Simulation summary

With PBEsol, we obtain for Br6CsNaPb2 (P4/mmm, no. 123) a ρ of 4.333 g/cm^3, an average nearest-neighbor distance ⟨dNN⟩ of 3.157 angstrom, a lattice parameter along the a axis of 5.857 angstrom, a length of lattice vector c of 11.72 angstrom and an average nearest-neighbor distance at the 2-coordinate Br site of 2.932 angstrom.